Calculated properties

With MACE-MPA-0 (machine-learned potential), we obtain for tetragonal InLuCs2I6 [P4/mmm] (remark: without LO-TO splitting) a highest optical phonon frequency at Γ of 141 cm^-1. Calculations on trigonal Sr3Al3Ge2TaO14 [P321] with HSE06+BSE yield a binding energy of the first direct exciton of 1.116 eV, a lowest optically allowed excitonic transition energy of 4.841 eV and an index of refraction at 589 nm (excitons included) of 1.875. With MACE-MPA-0 (machine-learned potential), we obtain for monoclinic ScCsH2P2O8 [P21/c] (+4.5% [100] uniaxial strain, lateral dimensions fixed) a strain energy of 7.768 meV atom⁻¹ and a uniaxial stress (tension positive) of 4.046 GPa. With PET-MAD-S 1.6+D3(BJ) (machine-learned potential), we obtain for trigonal IrSeF [P3m1] a c44 of 20.39 GPa and a Poisson's ratio νH in the Hill approximation of 0.280.